Calculated properties

Q: What does HSE06 give for a neutral gold monovacancy in cubic Au1 Cu4 Sn1 in #216 (24-atom supercell)?
A: The electronic density of states near the Fermi level (within about 0.4 eV) is 0.314 states/eV per atom.

Q: What does PBEsol give for the (001) facet of monoclinic Mg1 Zn2 in #15 (9.7 Å slab)?
A: The electronic density of states near the Fermi level (within about 0.2 eV) is 0.284 states/eV per atom.